According to PET-MAD-S 1.6 (machine-learned potential), cubic RhSn2 [#225] (ε_biax = +1% in the (001) plane) has a softest optical mode frequency at q = 0 (negative if unstable) of 138.0 cm^-1.
At the PBEsol level, orthorhombic NbTiC2 [#59] shows a softest optical mode frequency at q = 0 (negative if unstable) of 177.6 cm^-1, an electron-phonon mass enhancement parameter λ of 0.553 and an electron mean free path (EMFP) at 300 K of 5.954 nm.
According to SevenNet-0 (machine-learned potential), hexagonal CoNi5 [#189] has a softest optical mode frequency at q = 0 (negative if unstable) of 139.2 cm^-1.
At the PET-OMAD-S (machine-learned potential) level, tetragonal HfTaAg [#129] shows a softest optical mode frequency at q = 0 (negative if unstable) of 70.12 cm^-1.
At the r²SCAN+rVV10 level, ZrSe2 [R-3m] shows a softest optical mode frequency at q = 0 (negative if unstable) of 113.7 cm^-1.
At the PET-OMAD-S (machine-learned potential) level, rhombohedral ReB2 (rhenium diboride) [#166] (ε_biax = -0.8% in the (10-10) plane) shows a softest optical mode frequency at q = 0 (negative if unstable) of 93.54 cm^-1.
At the PBEsol level, hexagonal BaNiO3 (barium nickelate) [#186] (+2% (0001) biaxial strain, out-of-plane dimension fixed) shows a softest optical mode frequency at q = 0 (negative if unstable) of 55.29 cm^-1.
At the HSE06 level, Y4Au3Li [P4/mmm] (+1.2% biaxial strain in the (001) plane) shows a softest optical mode frequency at q = 0 (negative if unstable) of 37.59 cm^-1.
At the PBEsol level, rhombohedral ordered ZnS0.4Se0.4Te0.2 [#160] shows a softest optical mode frequency at q = 0 (negative if unstable) of 34.22 cm^-1, a κl,avg (300 K) of 8.738 W m⁻¹ K⁻¹, a 300 K lattice thermal conductivity (LTC) transverse to the c axis of 9.972 W m⁻¹ K⁻¹ and a mean phonon thermal conductivity κph at 300 K, excluding phonon-isotope scattering of 9.077 W m⁻¹ K⁻¹.
According to CHGNet 0.3.0 (machine-learned potential), cubic Pt3Al has a softest optical mode frequency at q = 0 (negative if unstable) of 41.82 cm^-1.
According to PBEsol, HfZr2C [Cmmm] has a softest optical mode frequency at q = 0 (negative if unstable) of 112.4 cm^-1.
At the MACE-MPA-0+D3(BJ) (machine-learned potential) level, Ga4Te3Se [P3m1] shows a softest optical mode frequency at q = 0 (negative if unstable) of 23.44 cm^-1.